We ran r²SCAN+rVV10 on NaPr4N2I7 (space group Pna21, no. 33) (remark: 4f levels left out) and found that its energy above hull is 0.0 meV/atom, its density is 5.41 g/cm³ and its formation energy with spin-orbit coupling is -1.689 eV/atom.